Simulation summary

BaCu3O4 [Cmmm], manganese-on-copper substitution (MnCu) (site 2 of 2), 1 in 12 by DFT-HSE06 (remark: doubtful) => theoretical largest spacing between adjacent energy levels near the Fermi level 2.008 eV, theoretical HOMO-LUMO gap 0.000 eV, total magnetic moment per cell 8 μB, max. atomic spin moment ms 3.902 μB
AsBr5Cs2 [I4mm], neutral vacancy on the bromine sublattice (VBr) (site 2 of 2), 32-atom cell by DFT-r2SCAN => total magnetic moment per cell 1 μB
Al3As2InP2 [R3m] by DFT (LDA) => theoretical largest spacing between adjacent energy levels near the Fermi level 1.203 eV, theoretical HOMO-LUMO gap 1.203 eV
Se6Sn2Te [C2/m], 2D form, 1 layer by PET-OMat-S+D3(BJ) (machine-learned potential) => cleavage energy Ecl 0.37 J m⁻²
SnHfSe3 [P21/m] by rVV10 => volume 27.8 Å³ per atom
O6RhScSr3 [R-3c], lanthanum-on-strontium substitution (LaSr), 1 in 12 by DFT-PBEsol => total magnetic moment per cell 1 μB, max. atomic spin moment ms 0.299 μB
MgCdSeTe [R3m], (11-20) surface, 4.4 Å film by DFT-HSE06 => surface energy γ 0.26 J m⁻²
RuAl2 [Fddd], Fe substituting for Ru, 1 in 16 by DFT-PBEsol => substitution energy E_sub 1.14 eV
AuPt5 [P4/mmm], nickel-on-platinum substitution (NiPt) (site 3 of 3), 1 in 20 by r2SCAN+rVV10 => substitution energy E_sub -0.32 eV
GaInSSe [P2/m] by DFT-r2SCAN (remark: doubtful: it relaxed to a cell whose proportions differ from the given one's by over 8%) => transverse acoustic velocity vT in polycrystalline form 1.880 km/s, elastic Debye temperature θD 210.6 K
Al3Ru6TaTi2 [P-3m1], neutral vacancy on the ruthenium sublattice (VRu) (next to 4 Al, 3 Ta and 1 Ti), 36-atom cell by DFT-HSE06 => electronic density of states near the Fermi level (within about 0.4 eV) 0.427 states/eV per atom
Co2GaY2 [Cmmm] by MACE-MPA-0 (machine-learned potential) => formation energy from the elements -0.38 eV per atom
Cd6S2Se5Zn [R3m], neutral vacancy on the cadmium sublattice (VCd) (site 1 of 6), 42-atom cell by DFT-r2SCAN (remark: doubtful: the moment doesn't fit the electron count, so bands are partly filled on this k-mesh) => theoretical largest spacing between adjacent energy levels near the Fermi level 0.918 eV, theoretical HOMO-LUMO gap 0.000 eV
Al2CaRh2 [P4/mbm] by DFT-PBEsol (remark: without LO-TO splitting) => highest-frequency Γ mode without LO–TO splitting 351 cm^-1
In5Se6Sn [P-1], close pair by DFT-HSE06 (remark: doubtful: it includes the strain energy of another functional's geometry) => pair binding energy (negative = bound) -0.254 eV
BaScSi [P4/nmm], (100) surface plane, 7.2 Å film by DFT-r2SCAN => electronic density of states near the Fermi level (within about 0.2 eV) 1.177 states/eV per atom
Sn2SSe3 [Pmn21] by sX-LDA => theoretical largest spacing between adjacent energy levels near the Fermi level 0.947 eV, theoretical HOMO-LUMO gap 0.947 eV
I4InNaRb2 [P2/m], thallium-on-indium substitution (TlIn), 1 in 4 by DFT-HSE06 => substitution energy E_sub -0.48 eV
Ca2Cs3H8Rb [Amm2] by revM06 => theoretical band-gap energy 5.50 eV
rhombohedral nickel subselenide [R32], (10-10) surface plane, 10.3 Å film by MS1 => E_vac − EF 4.89 eV
Ni9W4 [R-3m], neutral vacancy on the tungsten sublattice (VW) (16-fold site), 52-atom cell by r2SCAN+rVV10 => electronic density of states near the Fermi level (within about 0.4 eV) 1.129 states/eV per atom
Pd4RhTi5 [P4/mmm] by DFT-PBEsol (remark: without LO-TO splitting) => highest-frequency Γ mode without LO–TO splitting 275 cm^-1
CsRbTlCl5 [Imm2] by DFT (LDA) (remark: doubtful: it includes the strain energy of another functional's geometry) => mixing enthalpy with respect to I4mm Cs2TlCl5 and I4mm Rb2TlCl5 2.409 meV/atom
ilmenite-type magnesium metagermanate [R-3], ruthenium-on-magnesium substitution (RuMg), 1 in 8 by r2SCAN+SOC => theoretical HOMO-LUMO gap 1.719 eV